At the LDA level, the Fe_Co defect in Co2NiSi6 [#164] (substituted fraction x = 1/8) (remark: doubtful) shows a substitutional energy of 0.46 eV.